DFT results

## CsMgBi [P4/nmm], (100) surface, 5.0 Å film
GGA-PBEsol results
average nearest-neighbor distance: 3.157 Å
film thickness t from the outermost nuclear positions: 3.931 Å
minimum atomic pair distance r_min: 2.881 Å

## Ba8Ca(001) slab [I4/mmm], 9.4 Å film
r²SCAN results
average nearest-neighbor distance: 4.302 Å
film thickness t from the outermost nuclear positions: 6.737 Å
minimum atomic pair distance r_min: 4.219 Å